{"formula": "low-density a-InGaZnO4 (ρ = 5.24 g/cm³)", "case": "O atom (bonded to 1 Ga and 2 Zn; 2.67 Å from the defect) at an O vacancy (charge 0; the missing O was bonded to 1 In and 3 Zn; nearest metals Zn at 1.8 Å, In at 1.9 Å, Zn at 2.3 Å and Zn at 2.7 Å)", "xc": "HSE06 on r2SCAN geometries", "remark": "such values missed their lab check; a learned potential made the glass", "C_Q(¹⁷O) [MHz]": 5.45}